Calculated properties

formula	space group	case	theory	remark	result
rhombohedral GaInZnO4	R3m	point defect Co_i, using elemental reference phases for the atomic chemical potentials	HSE	a lower state may be missing; a hybrid suits this metal reservoir poorly; not checked against measurements	formation energy with the Fermi level at midgap -0.23 eV; favoured charge state with the Fermi energy at the middle of the band gap 2 e; formation energy in the +2 charge state with the Fermi level at the valence band maximum -3.29 eV; formation energy in the +1 charge state with the Fermi level at the valence band maximum -0.41 eV
LiNbO3-type TaLiO3	-	point defect Ca_Ta, using elemental reference phases for the atomic chemical potentials	HSE	a hybrid suits this metal reservoir poorly; not checked against measurements	formation energy with the Fermi level at midgap 4.96 eV; favoured charge state with the Fermi energy at the middle of the band gap -3 e; formation energy in the +1 charge state with the Fermi level at the valence band maximum 6.71 eV; formation energy in the -3 charge state with the Fermi level at the valence band maximum 13.10 eV
Aurivillius-phase Ta2Bi2SrO9	Cmc2_1	point defect Mo_Ta, using elemental reference phases for the atomic chemical potentials	r2SCAN with HSE06 band edges	not checked against measurements	formation energy with the Fermi level at midgap 2.99 eV; favoured charge state with the Fermi energy at the middle of the band gap 1 e
YAG (Y3Al5O12)	Ia-3d	Cu on Y's site, with the pure elements as reservoirs	rev-vdW-DF2 with HSE06 band edges	not checked against measurements	formation energy with the Fermi level at midgap 9.20 eV; favoured charge state with the Fermi energy at the middle of the band gap -1 e
zinc-blende GaSb	-	point defect Gd_Ga, using elemental reference phases for the atomic chemical potentials	HSE	an unsure finite-size correction; the guest's 4f shell is frozen; not checked against measurements	formation energy with the Fermi level at midgap 0.15 eV; favoured charge state with the Fermi energy at the middle of the band gap 0.00 e; formation energy in the 0 charge state with the Fermi level at the valence band maximum 0.15 eV
tetragonal ZnMgSe2	P-4m2	point defect S_Se, atomically ordered alloy, each species in equilibrium with its pure elemental phase	rev-vdW-DF2 with HSE06 band edges	not checked against measurements	formation energy with the Fermi level at midgap -0.39 eV; favoured charge state with the Fermi energy at the middle of the band gap 0.00 e
Al8SbAs7	F-43m	W on Al's site, an ordered alloy, on the 16e site with 3 As + 1 Sb neighbours at a mean 2.49 Å, with the pure elements as reservoirs	r2SCAN with HSE06 band edges	not checked against measurements	formation energy with the Fermi level at midgap 3.69 eV; favoured charge state with the Fermi energy at the middle of the band gap 1 e
tetragonal SnZn2O4	P4_122	point defect Ni_Sn, using elemental reference phases for the atomic chemical potentials	HSE	a hybrid suits this metal reservoir poorly; not checked against measurements	formation energy with the Fermi level at midgap 3.33 eV; favoured charge state with the Fermi energy at the middle of the band gap 0.00 e; formation energy in the +2 charge state with the Fermi level at the valence band maximum 2.25 eV; formation energy in the 0 charge state with the Fermi level at the valence band maximum 3.33 eV; formation energy in the -1 charge state with the Fermi level at the valence band maximum 5.03 eV; formation energy in the -2 charge state with the Fermi level at the valence band maximum 7.39 eV
tausonite (TiSrO3)	-	point defect Pd_Sr, using elemental reference phases for the atomic chemical potentials	rev-vdW-DF2 with HSE06 band edges	not checked against measurements	formation energy with the Fermi level at midgap 7.52 eV; favoured charge state with the Fermi energy at the middle of the band gap 0.00 e
2H-MoSe2	P6_3/mmc	point defect Fe_Mo, best-case growth conditions for incorporation, μ_Fe = -0.64 eV and μ_Mo = -1.89 eV with the elemental standard states as zero	r2SCAN+rVV10 with HSE06 band edges	not checked against measurements	formation energy with the Fermi level at midgap 1.69 eV
macedonite (TiPbO3)	-	point defect Ga_Pb, using elemental reference phases for the atomic chemical potentials	HSE	not checked against measurements	formation energy with the Fermi level at midgap -0.15 eV
tetragonal AlGaSb2	P-4m2	point defect Ni_i, atomically ordered alloy, each species in equilibrium with its pure elemental phase	HSE	a lower state may be missing; a hybrid suits this metal reservoir poorly; not checked against measurements	formation energy with the Fermi level at midgap 1.01 eV; favoured charge state with the Fermi energy at the middle of the band gap 0.00 e; formation energy in the +1 charge state with the Fermi level at the valence band maximum 0.72 eV; formation energy in the 0 charge state with the Fermi level at the valence band maximum 1.01 eV